Computed values

- trigonal C2Hf3ScTe2 (space group P-3m1, no. 164), ordered P-3m1 structure with 0% unlike-atom pairs: rMS-RPBEl (remark: doubtful: it includes the strain energy of another functional's geometry) energy relative to the P3m1 order 3.588 meV/atom
- NiAs-type CrS (space group P6_3/mmc, no. 194), using the NbS cell parameters: MVS density of states within about 0.2 eV of the Fermi level 0.461 states/eV per atom, mean Fermi velocity 3.046 10⁵ m/s, spin polarisation near the Fermi level 52.45 %, largest spin moment on one atom 3.778 μB; vs lab value: unstrained CrS (monoclinic, C2/c): ordered moment 3.4 μB (for Cr, neutron diffraction)
- trigonal Mg2Se3TeZn2 (space group P3m1, no. 156): DFT (PBEsol) (remark: without LO-TO splitting) top optical phonon 330 cm-1
- rhombohedral Sr4CaTe5 (strontium calcium telluride) (space group R-3m, no. 166), using the Ba4CaTe5 cell parameters: DFT (r2SCAN) mean electron mass 0.40 m_e